DFT results

Calculations on COOH on CO-precovered Mo(321) (9.0 CO/nm²) (slab cell with a surface area of 1.11 nm²) with optB88-vdW//rev-vdW-DF2 (remark: the same calculation in rev-vdW-DF2 missed its lab check on clean surfaces; the layer rearranges into a higher form than its reference, and a lower one may exist; the layer has a lower arrangement that the search missed; the search may have missed a lower arrangement of the layer) yield a formation energy relative to H2O(g), CH4(g) and H2(g) of 0.72 eV and a change in adsorption energy relative to the clean surface (positive = weaker binding) of 0.41 eV.